crystal; space group; system; method; theoretical largest Eg near the Fermi energy [eV]; theoretical energy gap between occupied and unoccupied states [eV]
CdAlBiTe; R3m, no. 160; selenium-for-tellurium substitution (SeTe), sublattice concentration 1/7; PBE0; 1.165; 1.165